First-principles data

MgZnCd6S3Se5 (No. 8) / DFT-r2SCAN (remark: doubtful: it includes the strain energy of another functional's geometry) / E_form -0.86 eV/atom
Ga3P2As (No. 119), (100) surface plane, 7.7 Å film / DFT (LDA) / surface energy γ 0.91 J m⁻²